First-principles data

A two-dimensional structure of hexagonal MoTe2 (P-6m2) (number of layers: 1) was studied in r²SCAN+rVV10, where its electron effective mass equals 0.52 m_e.

rhombohedral ordered Cd0.75Zn0.25S0.25Te0.75 (R3m) was studied in LDA (remark: doubtful: the gap is so narrow that the bands may be inverted), where its electron effective mass equals 0.04 m_e.

Within r²SCAN+rVV10, a two-dimensional structure of monoclinic Ca2MnBr6 (C2/m) (number of layers: 1) is found to have an electron effective mass of 1.40 m_e.

triclinic ordered Sn0.25Si0.75STe (P1) was studied in r²SCAN+D3(BJ), where its electron effective mass equals 1.01 m_e.

monoclinic ordered Na0.5Li0.5AuBr2 (P2/m) was studied in vdW-DF2, where its electron effective mass equals 0.42 m_e.

Within vdW-DF-C09, Cs2NiBr5 (I4mm) is found to have an electron effective mass of 1.45 m_e.

rhombohedral Na4InRh3Se8 (R-3m) was studied in r2SCAN, where its electron effective mass equals 0.34 m_e.

monoclinic ordered Sr2Zn0.5Cd0.5O3 (C2/m) was studied in PBEsol, where its electron effective mass equals 0.39 m_e.

Within HSE06, hexagonal MoSeTe (P6_3mc) is found to have an electron effective mass of 0.49 m_e.

Within r2SCAN, cubic MgZrIrIn (F-43m) is found to have an electron effective mass of 1.06 m_e.

monoclinic Rb5TlCl2Br4 (Cm) was studied in PBEsol, where its electron effective mass equals 0.60 m_e.

SrPbSn2O6 (I-42m) was studied in optB88-vdW, where its electron effective mass equals 0.45 m_e.

Within r²SCAN+rVV10, monoclinic ordered In0.5Al0.5Se0.375S0.625 (Pm) is found to have an electron effective mass of 0.30 m_e.

Within rVV10, a two-dimensional structure of monoclinic CoSeBr (C2/m) (3-layer stack) (remark: doubtful) is found to have an electron effective mass of 0.41 m_e.

Within r²SCAN+SOC, monoclinic ordered Cd0.8Zn0.2Te (Cm) is found to have an electron effective mass of 0.09 m_e.

Within PBEsol, monoclinic SrW2S6 (C2/m) is found to have an electron effective mass of 0.47 m_e.

monoclinic CsRbK4Br6 (C2/m) was studied in LDA, where its electron effective mass equals 0.36 m_e.

Within AK13, In2AlGa2As4Bi (C2221) is found to have an electron effective mass of 0.04 m_e.

Within PBEsol, monoclinic Rb2Li4Ac2Bi3Sb (Cm) (remark: doubtful) is found to have an electron effective mass of 0.53 m_e.

A two-dimensional structure of 1T-HfSe2 (P-3m1) (2-layer stack) was studied in LDA, where its electron effective mass equals 0.32 m_e.

Within r2SCAN, trigonal YAgS2 (P3m1) is found to have an electron effective mass of 0.93 m_e.

IrPTe (Pca21) was studied in r²SCAN+SOC, where its electron effective mass equals 0.58 m_e.

Within TASK, Li2SiSe3 (Cmc21) is found to have an electron effective mass of 0.70 m_e.

A two-dimensional structure of monoclinic HfSn4S9Se (Cm) (number of layers: 1) was studied in rVV10, where its electron effective mass equals 0.86 m_e.

monoclinic ordered Cd0.75Zn0.25S (Cm) was studied in PBEsol, where its electron effective mass equals 0.12 m_e.

Within r2SCAN, orthorhombic ordered Pb4MgTe0.5S2.5Se2 (Amm2) is found to have an electron effective mass of 0.32 m_e.

Within HISS, In2Ga3As2Sb3 (Imm2) is found to have an electron effective mass of 0.04 m_e.

Within GLLB-SC, MgCd3S2Te2 (Cm) is found to have an electron effective mass of 0.15 m_e.

Within LDA, orthorhombic BaSn2Te3 (Pmc2_1) is found to have an electron effective mass of 0.18 m_e.

Within r²SCAN+rVV10, monoclinic Rb2HOCl (P2_1/m) is found to have an electron effective mass of 0.44 m_e.

Within PBEsol, rhombohedral ScSbO3 (R3m) is found to have an electron effective mass of 0.59 m_e.

Within TASK, a sheet of Bi2Se2Te (R3m) (2 layers) is found to have an electron effective mass of 0.16 m_e.